First-principles data

a 5-layer stack of BN in Ab Bc Ab Bc Ab stacking (sites lettered from the bottom, anions in capitals) was studied in rev-vdW-DF2 (remark: not checked against measurements), where its interlayer spacing between layers 1 and 2 from the bottom (nearest atomic planes) equals 3.272 Å, its interlayer spacing between layers 2 and 3 from the bottom (nearest atomic planes) equals 3.259 Å, its interlayer spacing between layers 3 and 4 from the bottom (nearest atomic planes) equals 3.259 Å and its interlayer spacing between layers 4 and 5 from the bottom (nearest atomic planes) equals 3.272 Å. a 5-layer stack of WS2 in AbA BaB AcA BaB AbA stacking (sites lettered from the bottom, anions in capitals) was studied in DFT-LDA (remark: not checked against measurements), where its interlayer spacing between layers 1 and 2 from the bottom (nearest atomic planes) equals 2.949 Å, its interlayer spacing between layers 2 and 3 from the bottom (nearest atomic planes) equals 2.942 Å, its interlayer spacing between layers 3 and 4 from the bottom (nearest atomic planes) equals 2.942 Å and its interlayer spacing between layers 4 and 5 from the bottom (nearest atomic planes) equals 2.949 Å. Within rev-vdW-DF2, a 6-layer stack of H-MoTe2 in AbA BcB AbA BcB AbA BcB stacking (sites labeled bottom to top, uppercase for anions and lowercase for cations) (remark: not checked against measurements) is found to have an interlayer spacing between layers 1 and 2 from the bottom (nearest atomic planes) of 3.440 Å, an interlayer spacing between layers 2 and 3 from the bottom (nearest atomic planes) of 3.444 Å, an interlayer spacing between layers 3 and 4 from the bottom (nearest atomic planes) of 3.445 Å, an interlayer spacing between layers 4 and 5 from the bottom (nearest atomic planes) of 3.444 Å and an interlayer spacing between layers 5 and 6 from the bottom (nearest atomic planes) of 3.443 Å. Within DFT-LDA, a 5-layer stack of WSe2 in AbA BcB CaC AbA CaC stacking (sites labeled bottom to top, uppercase for anions and lowercase for cations) (remark: not checked against measurements) is found to have an interlayer spacing between layers 1 and 2 from the bottom (nearest atomic planes) of 3.079 Å, an interlayer spacing between layers 2 and 3 from the bottom (nearest atomic planes) of 3.085 Å, an interlayer spacing between layers 3 and 4 from the bottom (nearest atomic planes) of 3.085 Å and an interlayer spacing between layers 4 and 5 from the bottom (nearest atomic planes) of 3.078 Å.